Calculated properties

Q: What does PET-OMat-S (machine-learned potential) give for Tl4SiGeS10 (P1, No. 1)?
A: The bulk elastic modulus is 16 GPa.

Q: What does SevenNet-0 (machine-learned potential) give for Sc5BiSe4 (Immm, No. 71)?
A: The bulk elastic modulus is 75 GPa.

Task: estimate the MACE-MPA-0 (machine-learned potential) result for Pt6Mn5Cu (C2/m, No. 12) (remark: not the ground state).
Answer: bulk elastic modulus 161 GPa

Task: estimate the SevenNet-0 (machine-learned potential) result for La2Ag3Au (Pmm2, No. 25).
Answer: bulk elastic modulus 61 GPa

Q: What does DFT-PBEsol give for HfPdMn (I4mm)?
A: The bulk elastic modulus is 146 GPa.

Q: What does MACE-MPA-0 (machine-learned potential) give for LaAuGa2Al4 (P4/mmm, No. 123)?
A: The bulk elastic modulus is 89 GPa.

Q: What does HSE12 give for IrRh7 (Fm-3m)?
A: The bulk elastic modulus is 312 GPa.

Task: estimate the DFT-PBEsol result for Hf6RuRh (I4/mmm).
Answer: bulk elastic modulus 140 GPa

Task: estimate the PET-OMat-S (machine-learned potential) result for Rh3Al3Si (R-3m).
Answer: bulk elastic modulus 172 GPa

Q: What does vdW-DF give for HfTaAl (P6_3/mmc, No. 194)?
A: The bulk elastic modulus is 140 GPa.

Task: estimate the PET-OMat-S (machine-learned potential) result for CaTaO2 (C2/m, No. 12).
Answer: bulk elastic modulus 170 GPa

Q: What does AM05 give for TeSe (P1)?
A: The bulk elastic modulus is 24 GPa.

Q: What does DFT-HSE06 give for V3Fe (Pm-3n, No. 223)?
A: The bulk elastic modulus is 251 GPa.

Q: What does DFT-PBEsol give for CaLaMg (I4mm, No. 107)?
A: The bulk elastic modulus is 27 GPa.

Q: What does DFT-PBEsol give for Sc6Ni2Ru3 (Immm)?
A: The bulk elastic modulus is 123 GPa.

Task: estimate the SevenNet-l3i5 (machine-learned potential) result for Na2AlBO4 (I-4, No. 82).
Answer: bulk elastic modulus 100 GPa